Calculated properties

## Zr5Al3 in I4/mcm, (101) surface, 12.0 Å film
r2SCAN+SOC results
remark: doubtful: it includes the strain energy of another functional's geometry
surface energy: 1.8 J/m2

## MoW4Ta3 in P4/mmm
HSE06 results
remark: doubtful: it includes the strain energy of another functional's geometry
formation energy: -0.1 eV/atom

## Zn2CuY3Mg3(10-10) in P-62m, thickness t = 12.8 Å
HSE06 results
density of states within about 0.2 eV of the Fermi level: 0.735 states/eV per atom

## Pd2TeSe2S in P2_1
PBEsol results
lattice constant a: 5.983 Å
lattice constant b: 5.853 Å
lattice constant c: 7.191 Å
density: 6.998 g/cm³
mean distance to the nearest neighbour: 2.394 Å
β of the conventional cell: 91.35 °

## Ti8C5 in R-3m, Cl substituting for C (site 2 of 3), 1 in 10
r²SCAN results
density of states within about 0.4 eV of the Fermi level: 0.459 states/eV per atom

## SrCa2ZnN in Pmmm, Ba substituting for Sr, 1 in 6
r²SCAN results
density of states within about 0.4 eV of the Fermi level: 0.665 states/eV per atom

## Ti5AuIn4 in P4/mmm, (101) surface, 11.7 Å film
r²SCAN results
mean distance to the nearest neighbour: 2.825 Å
distance between the film's outermost nuclei: 10.92 Å
shortest distance between two atoms: 2.586 Å

## HgIn2PbCl4 in C2/m, Cd substituting for In, 1 in 6
LDA results
remark: doubtful: it includes the strain energy of another functional's geometry
substitution energy: 0.4 eV

## InSbCl6 in P312, neutral Cl vacancy, 24-atom cell, from the pure elements
rVV10 results
formation energy: 2.6 eV

## half-Heusler PtYbSb
r²SCAN results
volume: 24 Å³/atom

## Tb2O3 in P-3m1, (0001) surface, 17.3 Å film
r²SCAN results
remark: doubtful: the cell isn't fully relaxed
net magnetic moment: 2.4 μB/atom

## Sn2Cd3MgO8 in Imm2, Sb incorporated on the Sn sublattice, 1 of 4 replaced
HSE06 results
theoretical widest gap near the Fermi level: 1.845 eV
theoretical gap between filled and empty levels: 0.000 eV

## YNbO4 (yttrium niobate) in P2/c, (010)-oriented surface, thickness t = 10.8 Å
HSE06 results
electron affinity: 3.3 eV

## Ag3Pt5 in Cm, Fe incorporated on the Pt sublattice (site 1 of 3), 1 of 20 replaced
r²SCAN results
lattice constant a: 5.671 Å
lattice constant b: 16.05 Å
lattice constant c: 2.780 Å
mean distance from the doped site to its 12 nearest neighbours: 2.800 Å
change in volume per atom: -0.372 %

## Mg4Co in C2/c, (001) surface, 11.7 Å film
r²SCAN results
density of states within about 0.2 eV of the Fermi level: 0.467 states/eV per atom
spin polarisation near the Fermi level: -6.92 %
largest spin moment on one atom: 1.361 μB

## MgB7 (magnesium heptaboride) in Imma, Ba incorporated on the Mg sublattice (12-fold site), 1 of 4 replaced
PET-OMAD-S+D3(BJ) (machine-learned potential) results
substitution energy: 6.4 eV

## BiInMnZr6 in P-6
vdW-DF-cx results
remark: doubtful: it includes the strain energy of another functional's geometry
formation energy: -0.3 eV/atom

## Ni2RhIr(100) in I-4m2, thickness t = 5.4 Å
HISS+SOC results
remark: doubtful: it includes the strain energy of another functional's geometry
surface energy: 2.8 J/m2

## AuLa2Ge in P2_1/m, neutral Au antisite on the Ge site, 32-atom host supercell, chemical potentials taken from the elemental phases
HSE06 results
remark: doubtful: it includes the strain energy of another functional's geometry
formation energy: 0.3 eV

## Zn2GeSi2O8 in C2/m
PBEsol results
shear modulus (Hill average): 77.58 GPa
Young's modulus (Hill average): 202.2 GPa
Poisson's ratio (Hill average): 0.303

## Hf2PdSi2 in C2/m, Al substituting for Si (next to 5 Hf, 3 Pd and 1 Si), 1 in 12
r²SCAN results
substitution energy: 0.6 eV

## HfLaSbO6(11-20) in P312, thickness t = 8.1 Å
PBEsol results
theoretical smallest direct gap: 2.491 eV

## TaHf2Se6 in R-3, isolated sheet, 1-layer
vdW-DF-C09 results
theoretical band gap: 0.0 eV

## AgNiPt4(110) in P4/mmm, thickness t = 5.8 Å
PBEsol results
net magnetic moment: 0.2 μB/atom